Calculated properties

According to rev-vdW-DF2//r²SCAN+rVV10, the reaction O-H* + Hf(NMe2)4 → O-Hf(NMe2)3* + HNMe2 (Hf(NMe2)4 = tetrakis(dimethylamido)hafnium) on a-HfO2 with a surface OH coverage of 6.7 per nm² (1.19 nm² cell) (remark: r2SCAN+rVV10 missed its lab check on barriers; a lower path may exist; includes a rearrangement of the surface; one patch of a glass that a learned potential made) has an activation barrier from the adsorbed state of 0.01 eV. According to rev-vdW-DF2//r²SCAN+rVV10, the etch step (*N)2(*NH)ZrF + HF(g) + H2O(g) → (*N)2ZrF2···*NH2 + H2O(g) (HF adding across the Zr-N back bond (to *NH), with H2O as the proton's relay; Zr in place of the reacting Si atom; the site also has a dative bond to *NH) on β-Si3N4(0001) surface with 6.0 NH2 groups and 6.0 NH groups per nm² (1.50 nm² cell) (remark: r2SCAN+rVV10 missed its lab check on barriers) has an activation energy from the adsorbed state of 0.39 eV, a saddle-point energy relative to the separated-reactant asymptote of -0.80 eV and a reverse barrier from the adsorbed products of 1.04 eV.